Q: What does HSE06-D3(BJ)//r2SCAN+rVV10 give for the etch step (*O)3Si(SH) + HF(g) + H2O(g) → (*O)3SiF + H2O(g) + H2S(g) (HF replacing SH, with H2O as the proton's relay) on α-cristobalite SiO2 cut along the (101) plane and hydroxylated to 4.9 Q³ Si–OH groups per nm² (1.63 nm² cell) (remark: not checked against measurements)?
A: The coadsorption energy E_coads of both reactant molecules (negative = bound) is -1.25 eV, the E_rxn (non-interacting products minus non-interacting reactants) is -0.63 eV, the net energy change from separated reactants to separated products at the best site located is -0.68 eV, the final-state energy relative to the separated reactants (products still adsorbed) is -1.56 eV and the total desorption energy of the two gaseous products is 0.93 eV.

Q: What does ωB97M-V//r2SCAN+rVV10 give for the etch step (*Si)2(*SiH)Si(OH) + HF(g) + HF(g) → (*Si)(*SiH)SiF(OH) + *SiH + HF(g) (HF breaking the Si-Si back bond, with a second HF as the proton's relay) on silicon (100)-(2×1) whose dimers each hold one OH and one hydrogen, with all OH on the same side of the row (1.18 nm² cell) (remark: not checked against measurements)?
A: The coadsorption energy of the two molecules before reaction (negative = bound) is -1.33 eV, the energy of the separated products relative to the separated reactants is -1.01 eV, the E(adsorbed products) − E(separated reactants) is -1.30 eV and the desorption energy of the product molecule is 0.28 eV.